Calculated properties

At the PBEsol+DMFT level, an O substitutional on P (3-fold site) in VNiP (vanadium nickel phosphide) (P-62m) (substituted fraction x = 1/9) shows a largest lasting moment of a d shell in the paramagnet of 0.881 μB and a largest instantaneous moment of a d shell of 2.124 μB.
At the PBEsol+DMFT level, Pt5Ni4 intermetallic (I4/mmm) shows a largest lasting moment of a d shell in the paramagnet of 0.357 μB, a largest instantaneous moment of a d shell of 1.067 μB and a mass enhancement of the quasiparticles of 1.652.